Simulation summary

As4S5 [P21/m], (101) surface by r²SCAN+rVV10 => E_surf 0.21 J m⁻²
indium(I) tetrafluoroborate [Pnma, No. 62], (210) surface plane by r²SCAN+rVV10 => E_surf 0.17 J m⁻²
LiCuInGaTe4 [I-4, No. 82], (110) surface plane by r²SCAN+rVV10 => E_surf 0.46 J m⁻²
LiY3Zn2 [P-3m1], (01-12) surface by r2SCAN meta-GGA => E_surf 1.15 J m⁻²